1. C<sub>10</sub>H<sub>6</sub>F<sub>6</sub>N<sub>2</sub>O<sub>2</sub> (space group P-1): optB88-vdW calculated band gap 2.96 eV
2. Cu2ZnSnSe2Te2 (space group P1), P1 order with 67% unlike pairs: HSE06 calculated band gap 0.71 eV
3. AgAlS2 (space group R-3m): LDA calculated band gap 1.61 eV; vs experiment: AgAlS2 (chalcopyrite, I-42d): band gap 3.13 eV
4. AsSbSeTe2 (space group C2), at 1 GPa: HSE06 calculated band gap 0.00 eV
5. Ir<sub>4</sub>Mn (space group C2/m), at a pressure of 8 GPa: BEEF-vdW calculated band gap 0.00 eV
6. BiGa<sub>3</sub>N<sub>4</sub> (space group Pmm2): HSE06 calculated band gap 0.00 eV
7. Ag<sub>2</sub>HgGeSe<sub>3</sub>Te (space group Cm): HSE06 calculated band gap 0.37 eV
8. Sr<sub>2</sub>AgO<sub>2</sub>I (space group R-3m), in the Sr<sub>2</sub>AgO<sub>2</sub>Br lattice: HSE06 calculated band gap 3.76 eV